Calculations on a neutral Mo interstitial (Mo_i) in Mo2Ti2CN [I-4m2] (30-atom simulation cell, with respect to the elemental phases) with MACE-MPA-0 (machine-learned potential) yield an E_form of 2.6 eV. With DFT-PBE, we obtain for the (100) surface of Rh3Co2Al5 [C2/m] (6.0 Å film) a specific surface energy of 2.3 J/m². With rev-vdW-DF2, we obtain for Bi substituting for Te (site 1 of 3) in WMoSeTe3 [P3m1] (1 in 12) a length of lattice vector a of 3.471 Å, a lattice constant c of 13.86 Å, a ⟨dNN⟩ (dopant site, 3-fold coordination) of 2.877 Å and a relative change in volume per atom of 0.026 %. Calculations on Sc2TaNbO8 [I-4] with DFT-r2SCAN yield a D_calc of 6.206 g/cm3, an average nearest-neighbor distance of 1.937 Å, a length of lattice vector a of 5.007 Å, a lattice constant c of 10.50 Å, an average distance from Ta to its 4 nearest neighbors of 1.896 Å and an average distance from Nb to its 4 nearest neighbors of 1.886 Å. Calculations on the neutral Zn vacancy (V_Zn) in ZnCaMgO3 [P3m1] (periodic cell with 24 atoms) with DFT-PBEsol yield a mean outward NN displacement Δr around the defect of 0.270 Å and a largest atomic shift in the host crystal of 0.273 Å. Calculations on L12 Pt3Zn (111) (9.1 Å thin film) with DFT (LDA) yield an average DOS within approximately ±0.2 eV of the Fermi level of 1.025 states/eV per atom. With rev-vdW-DF2, we obtain for the neutral Se vacancy (V_Se) (site 4 of 4) in Mo3WS4Se4 [Pm] (periodic cell with 24 atoms) a mean outward NN displacement Δr around the defect of -0.061 Å and a largest atomic shift in the host crystal of 0.089 Å. With MEAM (force field), we obtain for the (11-20) facet of FePd (iron palladium) [P-6m2] (4.1 Å thin film) a specific surface energy of 2.0 J/m².